Computed values

At the r2SCAN level, gamma-MgH2 (Pbcn, orthorhombic) shows a directionally averaged hole effective mass (harmonic mean) of 1.166 m₀. At the PBEsol level, NbLi3S2Se2 (Cmm2, orthorhombic) (-1.6% equibiaxial strain in (100)) (remark: doubtful) shows a directionally averaged hole effective mass (harmonic mean) of 1.749 m₀. At the TM level, Ga2CuPS2 (I-4m2, tetragonal) (ε_[001] = +3%, uniaxial) shows a directionally averaged hole effective mass (harmonic mean) of 0.372 m₀, a strain energy of 3.201 meV atom⁻¹ and a uniaxial tensile stress (negative in compression) of 1.853 GPa. At the PBEsol level, YLaO3 (P-6m2, hexagonal) (-1.6% equibiaxial strain in (0001)) shows a directionally averaged hole effective mass (harmonic mean) of 1.549 m₀, a strain energy of 7.089 meV atom⁻¹ and an average in-plane stress (tensile positive) of -3.466 GPa. According to PBEsol, AgGaS2 (R-3m) (+1.5% shear strain between [11-20] and [1-100]) (remark: doubtful) has a directionally averaged hole effective mass (harmonic mean) of 0.557 m₀. At the r2SCAN+D3(BJ) level, Bi2MgTe4 (R-3m, rhombohedral) shows a directionally averaged hole effective mass (harmonic mean) of 0.345 m₀, a VRH shear modulus G of 19.49 GPa, an E_VRH of 48.80 GPa, a C11 of 72.18 GPa and a C12 of 22.92 GPa. At the r2SCAN level, Zr3HfS8 (P-4m2, tetragonal) shows a directionally averaged hole effective mass (harmonic mean) of 0.430 m₀. At the r2SCAN+D3(BJ) level, Lu2CCl2 (R-3m, rhombohedral) (ε_[1-100] = +2%, uniaxial) (remark: doubtful) shows a directionally averaged hole effective mass (harmonic mean) of 1.002 m₀. According to mTASK, a sheet of WMoS3Se (+2% uniaxial strain in its plane, at right angles to a shortest lattice vector) (remark: doubtful) has a directionally averaged hole effective mass (harmonic mean) of 1.921 m₀. According to rVV10, Ge2H12B2N2 (P21/c, monoclinic) (under 1 GPa) has a directionally averaged hole effective mass (harmonic mean) of 1.245 m₀. At the TASK level, RbSeO2F (P21/m) (+1.6% biaxial strain in the (001) plane) (remark: doubtful) shows a directionally averaged hole effective mass (harmonic mean) of 4.577 m₀. At the rVV10 level, C16H11BrO (P21/c, monoclinic) (under 1 GPa) shows a directionally averaged hole effective mass (harmonic mean) of 3.408 m₀. At the PBEsol level, Au2SrBaS2Cl2 (P4mm, tetragonal) (remark: doubtful) shows a directionally averaged hole effective mass (harmonic mean) of 3.191 m₀. According to WC, Bi2LaLi2Na (P-3m1, trigonal) (remark: doubtful: the gap is so narrow that the bands may be inverted) has a directionally averaged hole effective mass (harmonic mean) of 0.279 m₀. According to r2SCAN, SrZnF4 (Cmcm) (remark: doubtful) has a directionally averaged hole effective mass (harmonic mean) of 2.645 m₀. According to mTASK, SiI3At (Pmn21, orthorhombic) (under 4 GPa) has a directionally averaged hole effective mass (harmonic mean) of 0.716 m₀.